DFT results

Calculations on SnSi2GeO8 (space group Pm) with PBE+D3(BJ) (remark: doubtful: it includes the strain energy of another functional's geometry) yield a SnSi3O8–SnGe3O8 mixing energy (P2/m endmembers as reference) of 12.13 meV atom⁻¹.